Computed values

| crystal | symmetry | system | functional | remark | result |
|---|---|---|---|---|---|
| RuAl | #221 | substitutional Mg on the Ru sublattice at an anti-phase boundary on (110), displacement vector 1/2[1-11], after lateral displacement from the ideal structure | PBEsol on r2SCAN geometries | not checked against measurements | ΔE_seg (site adjacent to the fault plane, nearest position, negative = segregation favored) 0.176 eV; ΔE_seg (most favorable site near the fault, negative = segregation favored) -0.009 eV |
| surface reaction SiCl2(CH3)2_ads → SiCl(CH3)2_ads + Cl_ads on single-crystal Cu(111) | - | - | harmonic transition-state theory on optB88-vdW//rev-vdW-DF2 | the same calculation in rev-vdW-DF2 missed its lab check on barriers | 200 °C forward rate constant, log10(k/s⁻¹) 2.6; 300 °C forward rate constant, log10(k/s⁻¹) 4.3; 400 °C forward rate constant, log10(k/s⁻¹) 5.5; lg(k_rev/s⁻¹) at 300 °C, site-normalised, unit coverages 2.4; log10 of the probability of reaction per surface impingement from the gas at 300 °C -7.3 |
| short-circuited V(001)/BaTiO3(001)/V(001) capacitor with a tetragonal P4mm film | - | 16 cation planes thick, ending in TiO2 below and BaO above, bcc V strained to fit the film, abrupt single-domain model, polarized away from the top interface, reached by spontaneous reversal from the opposite polarity | RPBE on r2SCAN+rVV10 geometries | the same calculation in HSE06 missed its lab check; the electrode is strained by up to 5.9%; carriers spilled into the film in r2SCAN+rVV10, so barriers and fields reflect a pinned band edge, not the interface | Schottky barrier for electrons ΦBn (P away from the contact) -0.44 eV; electron Schottky barrier height with polarization pointing toward the interface -0.04 eV; Φp (P pointing away from the interface) 2.35 eV; hole barrier height for polarization directed toward the interface 1.95 eV |
| amorphous InGaZnO4 quenched at 3 K/ps | - | In atom (bonded to 5 O; 2.65 Å from the defect) at interstitial H (charge -1; as a hydroxyl; nearest metals Ga at 2.4 Å, In at 2.7 Å, Ga at 2.7 Å, In at 2.9 Å and Ga at 3.2 Å) | LAK on r2SCAN geometries | such values missed their lab check, which had only other elements; a learned potential made the glass; it may ionize in a larger cell; metals trap two of the electrons, and in HSE06 such forms are almost never as stable as charge +1 | ¹¹⁵In NQCC (C_Q) 179 MHz |
| gas-phase reaction BiH2(NEtMe) → BiH2 + NEtMe | - | - | r2SCAN-D4//PBE0-D3(BJ) | not checked against measurements | bond dissociation enthalpy at 298 K 143.0 kJ/mol |
| the aqueous cleavage of the Y-O bond of Y(OH)2(H2O)-OY(OH)2(H2O) (a cluster model of Y2O3) by water | - | 3 further explicit waters, in pure water, hydrolysis | LC-ωPBE-D3(BJ)/SMD//B3LYP-D4 | this method missed its lab check; in ωB97M-V/SMD it lies below a neighboring minimum, so is no barrier from that side; includes the metal's uptake of water; the metal may hold too few waters; forms with a further bridge, which can be much lower, were left out | activation free energy ΔG‡ for breaking the Y-O bond at 25 °C (referenced to infinitely separated reactants) -6.8 kJ/mol |
| the aqueous cleavage of the Si-O bond of SiH(OSiH3)2-OSiH3 (a cluster model of hydrogen silsesquioxane) by HF with H3O⁺ | - | 3 further explicit waters, etchant at 1 mol/L, its parts already together, associative path | B3LYP-D4/C-PCM | this method missed its lab check | rise in G at 25 °C evaluated between the same two points as the ωB97M-V barrier 80.3 kJ/mol |
| zinc-blende AlAs | - | C-for-Al substitution, q = +1 | DFT-PBEsol | - | d(C–As) for the 4 closest As atoms 2.11 angstrom; C–As bond-stretching stiffness for each of the 4 As atoms closest to C 4.3 eV/Å² |
| amorphous 10:1:1 indium-gallium-zinc oxide | - | In atom (bonded to 4 O; 3.52 Å from the defect) at an O vacancy (charge 0; the missing O was bonded to 3 In; nearest metals In at 1.8 Å, In at 1.8 Å, In at 3.0 Å, In at 3.2 Å and In at 3.5 Å) | HSE06 on r2SCAN geometries | such values missed their lab check, which had only other elements; a learned potential made the glass | ¹¹⁵In NQCC (C_Q) 180 MHz |
| a 4-layer stack of MoSe2 in AbA CaC BcB CbC stacking | - | sites lettered from the bottom, anions in capitals | DFT (LDA) | not checked against measurements | a (fixed at the monolayer value) 3.244 angstrom; potential step (top vacuum minus bottom vacuum) 138.0 mV; out-of-plane 2D polarisation (positive upwards) 1.222 pC/m |
| CO adsorbed on Si-terminated CoSi2(111) precovered with 3.6 CO per nm² | - | supercell area of 1.12 nm² | rev-vdW-DF2 | - | shortest interfacial C–Co bond, adsorbate C to surface Co 1.74 angstrom; C–O bond length in the adsorbate 1.16 angstrom |
| amorphous Si3N4 film surface with NH2 and NH site densities of 4.3 and 4.3 nm⁻², respectively | - | reaction [CH3O3S]* + Ru(tmm)(CO)3 → [CH3O3S]Ru(tmm)(CO)2* + CO (Ru(tmm)(CO)3 = tricarbonyl(trimethylenemethane)ruthenium) at a full inhibitor layer of methanesulfonic acid (bound by MeSO3H + NH2* → CH3SO3* + NH3; 3.4 per nm²), surface cell area 1.16 nm² | r2SCAN+rVV10 | not checked against measurements; an unconfirmed saddle; its edge-sharing tetrahedra may be unusually reactive; one patch of a glass that a learned potential made; the slab has a lower form | ΔE‡ relative to the separated reactants 1.30 eV; surface reaction barrier starting from the adsorbed state 1.98 eV |
| amorphous 2:1:2 indium-gallium-zinc oxide | - | O atom (bonded to 3 In at 2.03 to 2.36 Å), sample 4, generated by quenching, no defect introduced | r2SCAN with semicore states | such values missed their lab check; a learned potential made the glass | nuclear quadrupole coupling constant C_Q of ¹⁷O 5.00 MHz |
| surface reaction NHN_ads → N2_ads + H_ads on single-crystal Ru(0001) | - | - | harmonic transition-state theory on r2SCAN+rVV10//rev-vdW-DF2 | the same calculation in rev-vdW-DF2 missed its lab check on barriers | 200 °C forward rate constant, log10(k/s⁻¹) 4.9; 300 °C forward rate constant, log10(k/s⁻¹) 6.5; 400 °C forward rate constant, log10(k/s⁻¹) 7.6; lg(k_rev/s⁻¹) at 300 °C, site-normalised, unit coverages -2.6 |
| bare Co(0001) surface | - | N atom (in C6H18N3Si; bonded to 2 C and Si, and to Co of the surface; one of 2 alike) of reacted SiH(NMe2)3 (split into C6H18N3Si (on Co) and H (on Co)), θ = 1.19 nm⁻² | RPBE ΔSCF on r2SCAN+rVV10 geometries | not checked against measurements; other products may be lower | work-function-corrected N 1s BE shift (adsorbate-free surface Φ added) relative to N coordinated to 2 C and one Si in tris(dimethylamino)silane (TDMAS) vapor -0.15 eV |
| gaseous AlCl(OiPr)⁻ | - | anion of: chloro(isopropoxo)aluminium | ωB97M-V//ωB97X-D3(BJ) | - | 2S+1 (ground state) 1 |
| Si-Si bond cleavage in Si(SiH3)2(OH)-SiH3 (a cluster model of silicon) by HF2⁻ in aqueous solution | - | plus 2 explicit H2O, etchant conc. 1 M, proceeding associatively | r2SCAN-D4/SMD//B3LYP-D4 | this method missed its lab check; the change with temperature is unreliable | common logarithm of the transition-state theory (TST) rate per bond per second in 1 molar etchant at 80 °C 0.1 |
| silicon-rich a-SiN:H ([H] = 13 at.%, cell composition Si52N56H16) | - | reaction Si-N + HF → Si-F + H-N of one molecule with one Si-N bond, scission of a representative 1.75 Å bond, with 4 N around the attacked silicon and 3 Si around the leaving nitrogen, whose other bonds lie 118° and 127° from it | rev-vdW-DF2 on r2SCAN+rVV10 geometries | the same calculation in r2SCAN+rVV10 missed its lab check on reaction energies; the glass is a bond-switching model; the attacked bond doesn't fully break | energy of reaction from the separated gas molecule and glass, negative when energetically favored 0.72 eV |
| Ca-substituted perovskite BaTiO3 (7 Ca on Ba sites per 8 formula units) | - | one quasi-random cell, stress-free, space group Pm | DD-PBE0 on r2SCAN+rVV10 geometries | not checked against measurements | calculated energy band gap 4.0 eV |
| m-HfO2 | - | S-for-O substitution, 3-fold Hf-coordinated O site, mean distance 2.08 Å, total magnetic moment 0 μB for q = 0 and 1 μB for q = -1 | DFT-HSE06 | from an extrapolated curve; such barriers missed their lab check, and real ones can be far lower | classical barrier to electron trapping by the defect in charge state 0, from configuration-coordinate curves 0.11 eV; Marcus barrier for electron capture in charge state 0 0.13 eV |
| α-cristobalite SiO2(101) with 4.9 F per nm² | - | etch step (*O)SiF3 + H(g) → *OH + SiF3(g) (H• breaking the last Si-O back bond, from the O side; once the site has reacted with 2 HF), 1.63 nm² cell | r2SCAN+rVV10 | - | zero-point energy correction to the barrier relative to the adsorbed reactant 0.06 eV; ZPE correction to ETS (referenced to the separated reactants) 0.08 eV; change in zero-point energy upon adsorption, before reaction 0.03 eV; ZPVE term in ΔEr (sep. reactants → sep. products) 0.22 eV |
| free pair of neutral nitrogen and bismuth atoms | - | pair energy minus the sum of the isolated-atom energies, lowest state found | scalar-relativistic LDA | not checked against measurements | interaction energy at a separation of 0.2 Å 9165.9 eV; interaction energy at a separation of 0.25 Å 5715.8 eV; interaction energy at a separation of 0.3 Å 3721.9 eV; interaction energy at a separation of 0.35 Å 2518.7 eV; interaction energy at a separation of 0.4 Å 1771.2 eV; interaction energy at a separation of 0.45 Å 1282.3 eV |
| gas-phase reaction Hf(CH3)2Cp2 + Si(O)(OSiH3)3 → Hf(CH2)(CH3)Cp2 + Si(OH)(OSiH3)3 | - | second reactant: a molecular model of a non-bridging oxygen, which is an Si-O radical; surface modeled: silica | collision theory for hard spheres 5 Å across | not checked against measurements; no saddle was found, and the real rate may be far lower; one step's saddle wasn't found in DFT | log10 rate constant (upper bound, cm3 molecule-1 s-1, 100 °C, high-P limit) -9.7; log10 rate constant (upper bound, cm3 molecule-1 s-1, 200 °C, high-P limit) -9.6; log10 rate constant (upper bound, cm3 molecule-1 s-1, 300 °C, high-P limit) -9.6; log10 rate constant (upper bound, cm3 molecule-1 s-1, 400 °C, high-P limit) -9.6 |
| initially bare Ag(100), after adsorbing 6.0 Br per nm² | - | removal of one surface atom as AgBr(g), 1.33 nm² cell | rev-vdW-DF2//r2SCAN+rVV10 | not checked against measurements; an upper bound | removal energy at the easiest site found, with any ligands taken from the surface 3.01 eV |